Computed values

rigid-ion Morse (force field) run on GeSiO₄ (space group Cmmm), -0.75% uniaxial strain along [100] finished: energy relative to the unstrained cell = 0.549 meV/atom, uniaxial stress, positive in tension = -2.682 GPa
DFT (PBEsol) run on β′-ZnAg (space group Pm3̄m), -2.25% biaxial strain in the (001) plane (remark: doubtful) finished: energy relative to the unstrained cell = 2.577 meV/atom
DFT (PBEsol) run on fluorite magnesium fluoride, -3% uniaxial strain along [110] finished: energy relative to the unstrained cell = 1.390 meV/atom, uniaxial stress, positive in tension = -1.484 GPa
PET-OMAD-S (machine-learned potential) run on Hf2Se3Te, sheet, +0.8% biaxial strain in its plane finished: energy relative to the unstrained cell = 1.003 meV/atom, mean in-plane stress, positive in tension = 0.491 N/m
DFT (PBE) run on Ga2AlSb3 (space group Imm2), +2% uniaxial strain along [100] finished: energy relative to the unstrained cell = 2.607 meV/atom, uniaxial stress, positive in tension = 1.384 GPa
PET-OMAD-S (machine-learned potential) run on ZrAg5Sn2 (space group Pmm2), +2% biaxial strain in the (100) plane, other dimensions held (remark: doubtful: it relaxed to a cell whose proportions differ from the given one's by over 8%) finished: energy relative to the unstrained cell = 9.504 meV/atom, mean in-plane stress, positive in tension = 3.830 GPa
DFT (PBEsol) run on InCuGeSe₄ (space group I4̄), +1% biaxial strain in the (001) plane finished: energy relative to the unstrained cell = 0.497 meV/atom
PET-MAD-S 1.6+D3(BJ) (machine-learned potential) run on V₃Al₃N₈ (space group R3̄m), -3% biaxial strain in the (0001) plane finished: energy relative to the unstrained cell = 23.88 meV/atom, mean in-plane stress, positive in tension = -13.84 GPa